TlPb2Br5 in I4/mcm by r2SCAN+rVV10 → incompressibility 25 GPa
Cs₂KGdCl₆ in P2₁/c, monoclinic by DFT (PBE) → volume 36.7 Å³ per atom
CsBaVSe₄ in P2₁/m, monoclinic by DFT (PBE) → volume 35.8 Å³ per atom
Li₂FeMoO₆ in R3, rhombohedral by r2SCAN meta-GGA → maximum magnetic moment on an individual atom 3.67 μB, volume magnetization μ_0M 0.00 T, energy of the lowest non-ferromagnetic order relative to the ferromagnetic state -17 meV per magnetic atom
NaYbS₂ in R3̄m, rhombohedral by r2SCAN meta-GGA → density ρ 4.91 g/cm^3, energy of cohesion 4.16 eV atom⁻¹, density of states at the Fermi level 0.49 per eV per atom
Li₄Cr₂TcO₇ in P1̄, triclinic by r2SCAN+rVV10 → volume 8.6 Å³ per atom
La₃Y₅Mg₅Zn₂ in I4mm, tetragonal by r2SCAN meta-GGA → net magnetization 0.10 μ_B/atom
Y₂Rh₃Ge₅ in Ibam, orthorhombic by r2SCAN meta-GGA → density ρ 7.96 g/cm^3, energy relative to the most stable decomposition products -1 meV per atom, energy of cohesion 5.23 eV atom⁻¹, density of states at the Fermi level 0.46 per eV per atom
LuYAl₂O₆ in Pmn2₁, orthorhombic by GW (G0W0@r2SCAN) → computed VBM–CBM gap 8.70 eV
YGa(BO3)2 in R-3 by r2SCAN meta-GGA → elastic shear modulus 79 GPa, modulus of elasticity in tension 205 GPa
Tb₃Ga₂ in I4/mcm, tetragonal by r2SCAN meta-GGA → E_form -0.64 eV atom⁻¹
Hf2Fe3Sb2 in R3m by DFT (PBE) → computed VBM–CBM gap 0.60 eV